Computed values

Within HSE06 + spin-orbit coupling, n-type conduction in Cs$_{4}$CaMg$_{3}$F$_{12}$ in R$\bar{3}$m, #166 is found to have a S at carrier concentration 1e+18 cm⁻³ and T = 300 K of -390 uV/K, a S at carrier concentration 1e+19 cm⁻³ and T = 300 K of -201 uV/K and a S at carrier concentration 1e+20 cm⁻³ and T = 300 K of -62 uV/K.
Within r2SCAN+rVV10, GeSbSe in Pnna, #52 (remark: without LO-TO splitting) is found to have a top zone-centre optical mode of 304 cm^-1.
Within r2SCAN, pyrochlore Gd$_{2}$Ru$_{2}$O$_{7}$ is found to have a ⟨ω$_{ph}$⟩ of 340 cm^-1, a Debye temperature θ$_{D}$ from the average phonon frequency of 653 K, a largest phonon DOS gap of 0 cm^-1, an E$_{ZPE}$ of 63.3 meV per atom and a mass-specific isochoric heat capacity at 298 K of 0.341 J/g·K.
Ni(H$_{2}$PO$_{4}$)$_{2}$·2H$_{2}$O in P2$_{1}$/c, #14 was studied in HSE06, where its electronic dielectric constant equals 2.50, its refractive index n equals 1.58, its n$_{max}$ − n$_{min}$ equals 0.063, its optical reflectivity at photon energies below E$_{g}$ equals 0.051 and its clamped-ion polarisability equals 14.4 Å³ per formula unit.